DFT results

At the DFT-HSE06 level, monoclinic Na2Zr4(NO4)(PO4)5 [C2] (no spin) shows a calculated band gap of 5.89 eV.